Simulation summary

Crystal; Space group; Method; Remark; Highest polar longitudinal frequency [cm-1]
CsCdAuS2; Cmme; r2SCAN and r2SCAN+rVV10; -; 342
Na4Ga3Ge3O12I; P-43n; DFT-r2SCAN; -; 858
K3BiO3; I-43m; DFT-r2SCAN; -; 578
Na2HPO4·H2O; P-1; DFT-r2SCAN; -; 3518
MnPO3F·2H2O; P-1; r2SCAN+U+rVV10 and HSE06; -; 3672
KP; P2_12_12_1; r2SCAN and r2SCAN+rVV10; -; 374
SrMn(BO3)2; R-3; r2SCAN+U and HSE06; -; 1379
B3Ge; Imma; DFT-r2SCAN; -; 1050
N2S2Sr5; C2/m; r2SCAN and r2SCAN+rVV10; -; 430
Ga2SeTe3Zn; P1; r2SCAN and r2SCAN+rVV10; -; 246
KMnSb; P4/nmm; r2SCAN+rVV10 and HSE06; -; 202
HfO8S2; Pnma; DFT-r2SCAN; -; 1364
Ba4ZrSe6; R-3c; r2SCAN and r2SCAN+rVV10; -; 224
BiF8Sb; P2_1/m; r2SCAN and r2SCAN+rVV10; -; 710
Cl2O7Sm2Ta2; C2/m; DFT-r2SCAN; -; 916
Ba6SSe2Te3; C2/m; r2SCAN and r2SCAN+rVV10; -; 192
AgGa3As2Se2; P-4m2; DFT-r2SCAN; -; 285
Co2SiO4; Pnma; r2SCAN+U and HSE06; -; 1034
O4RhSb; I4_1md; DFT-r2SCAN; -; 772
GaLaOS2; Pca2_1; DFT-r2SCAN; -; 522
Ag2O4Se; Fddd; DFT-r2SCAN; -; 853
CaO11P2Ta2; C2/c; DFT-r2SCAN; -; 1214
AgF4In; Cmmm; DFT-r2SCAN; has imaginary modes; 572
BaCl2Cu2O6Te2; P2_1; r2SCAN and HSE06; -; 750